DFT results

We ran DFT-HSE06 on the (11-20) surface of CoCuIn3 (P3m1) (6.6 Å film) (remark: doubtful: it includes the strain energy of another functional's geometry) and found that its surface energy is 1.00 J/m².
We ran DFT-HSE06 on the (010) surface of Sc6Au5Ag (Cmmm) (21.5 Å film) (remark: doubtful: it includes the strain energy of another functional's geometry) and found that its surface energy is 1.21 J/m².
We ran SevenNet-0 (machine-learned potential) on the (101) surface of Sc3CuAl2 (P4/mmm) (12.3 Å film) and found that its surface energy is 1.46 J/m².
When the TbPtP (11$\bar{2}$0) surface (P$\bar{6}$m2) (4.1 Å slab) is calculated with PET-OMat-S (machine-learned potential), the surface energy is 1.36 J/m².
We ran DFT-HSE06 on the (0001) surface of ScZr3In3 (P63/m) (4.9 Å film) (remark: doubtful: it includes the strain energy of another functional's geometry) and found that its surface energy is 1.23 J/m².
When the (11-20) surface of MgScPd4Sn2 (R-3m) (6.8 Å film) is calculated with DFT-HSE06 (remark: doubtful: it includes the strain energy of another functional's geometry), the surface energy is 1.11 J/m².
When the La$_{3}$Co (001) surface (Pnma) (13.0 Å slab) is calculated with DFT-HSE06 (remark: doubtful: it includes the strain energy of another functional's geometry), the surface energy is 0.86 J/m².
When the BaAl$_{2}$S$_{4}$ (100) surface (I422) (7.7 Å slab) is calculated with MACE-MPA-0 (machine-learned potential), the surface energy is 0.24 J/m².
When the (10-10) surface of Ti3MoAl2 (P-3m1) (11.6 Å film) is calculated with r2SCAN+rVV10, the surface energy is 2.63 J/m².
We ran PET-MAD-S 1.6 (machine-learned potential) on the MgLaAgIn (110) surface (F$\bar{4}$3m) (5.1 Å slab) and found that its surface energy is 0.77 J/m².
We ran DFT-HSE06 on the MgAu$_{4}$Zn$_{2}$Al (10$\bar{1}$0) surface (R$\bar{3}$m) (6.5 Å slab) (remark: doubtful: it includes the strain energy of another functional's geometry) and found that its surface energy is 1.00 J/m².
We ran SevenNet-l3i5 (machine-learned potential) on the PuOF (100) surface (P4/nmm) (5.9 Å slab) and found that its surface energy is 0.64 J/m².